PtPd2Ag3 (P-3m1) by GGA-PBEsol → single-crystal elastic constant C44 41.49 GPa, Poisson's ratio (Hill) 0.366
K2Mg2AsBi (P4mm, No. 99) by HSE06 → single-crystal elastic constant C44 12.66 GPa, Poisson's ratio (Hill) 0.223, longitudinal sound speed in the polycrystalline material 3.532 km s⁻¹, speed of sound (shear waves, polycrystal) 2.110 km s⁻¹, Debye temperature from elastic wave velocities 223.1 K
MgTiIrGa (F-43m) by GGA-PBEsol → single-crystal elastic constant C44 115.9 GPa, Poisson's ratio (Hill) 0.333
Pt2CuIn4 (R-3m, No. 166) by PET-OMAD-S (machine-learned potential) → single-crystal elastic constant C44 28.97 GPa, Poisson's ratio (Hill) 0.409, longitudinal sound speed in the polycrystalline material 3.312 km s⁻¹, speed of sound (shear waves, polycrystal) 1.300 km s⁻¹, Debye temperature from elastic wave velocities 160.3 K
NiAg2Al4 (I4mm, No. 107) by EAM (force field) (remark: doubtful: the cell is unstable against strain in DFT) → single-crystal elastic constant C44 37.89 GPa, Poisson's ratio (Hill) 0.356, longitudinal sound speed in the polycrystalline material 4.975 km s⁻¹, speed of sound (shear waves, polycrystal) 2.354 km s⁻¹, Debye temperature from elastic wave velocities 312.8 K
Cr8N (P42/mnm, No. 136) by SevenNet-l3i5 (machine-learned potential) → single-crystal elastic constant C44 72.26 GPa, Poisson's ratio (Hill) 0.365, longitudinal sound speed in the polycrystalline material 6.443 km s⁻¹, speed of sound (shear waves, polycrystal) 2.971 km s⁻¹, Debye temperature from elastic wave velocities 442.7 K
Hf5MnFe4 (P4/mmm, No. 123) by MACE-MPA-0 (machine-learned potential) → single-crystal elastic constant C44 81.69 GPa, Poisson's ratio (Hill) 0.252, longitudinal sound speed in the polycrystalline material 4.639 km s⁻¹, speed of sound (shear waves, polycrystal) 2.673 km s⁻¹, Debye temperature from elastic wave velocities 354.5 K
SrAg2GaSi (I4mm, No. 107) by PET-OMat-S (machine-learned potential) → single-crystal elastic constant C44 30.21 GPa, Poisson's ratio (Hill) 0.301, longitudinal sound speed in the polycrystalline material 3.904 km s⁻¹, speed of sound (shear waves, polycrystal) 2.083 km s⁻¹, Debye temperature from elastic wave velocities 249.3 K
LiCuAl2Se4 (I-42m, No. 121) by r²SCAN → single-crystal elastic constant C44 31.35 GPa, Poisson's ratio (Hill) 0.304, longitudinal sound speed in the polycrystalline material 4.691 km s⁻¹, speed of sound (shear waves, polycrystal) 2.490 km s⁻¹, Debye temperature from elastic wave velocities 294.7 K
CsCaSbCl6 (P312, No. 149) by MACE-MPA-0 (machine-learned potential) → single-crystal elastic constant C44 3.55 GPa, Poisson's ratio (Hill) 0.289, longitudinal sound speed in the polycrystalline material 2.500 km s⁻¹, speed of sound (shear waves, polycrystal) 1.362 km s⁻¹, Debye temperature from elastic wave velocities 132.8 K
FeCo4 (P-3m1, No. 164) by PET-OMat-S (machine-learned potential) → single-crystal elastic constant C44 53.17 GPa, Poisson's ratio (Hill) 0.074, longitudinal sound speed in the polycrystalline material 4.003 km s⁻¹, speed of sound (shear waves, polycrystal) 2.715 km s⁻¹, Debye temperature from elastic wave velocities 397.1 K
Ca2SCl2 (R-3m, No. 166) by HSE06+D3(BJ) → single-crystal elastic constant C44 11.24 GPa, Poisson's ratio (Hill) 0.261